Computed values

Gd3AlO [P-4m2, No. 115], at 3 GPa / HSE12s / cell volume per atom 21.3 A^3/atom
Re5Ga [Cmmm, No. 65] / AM05 / cell volume per atom 14.4 A^3/atom
TaCu5 [P-62m], +1% uniaxial strain along [0001] / r2SCAN / cell volume per atom 12.7 A^3/atom
NbAlF3 [Pm-3m, No. 221] / PET-MAD-S 1.6 (machine-learned potential) / cell volume per atom 15.5 A^3/atom
RhAlCu2 [Pmm2, No. 25] / HSE06 / cell volume per atom 13.0 A^3/atom
TiNiZn5 [P4/mmm, No. 123] / SevenNet-l3i5 (machine-learned potential) / cell volume per atom 15.3 A^3/atom
BaNb5O8 [P4/m] / r2SCAN+D3(BJ) / cell volume per atom 12.8 A^3/atom
carbon ditelluride [P42/mnm, No. 136] / r2SCAN+D3(BJ) / cell volume per atom 36.4 A^3/atom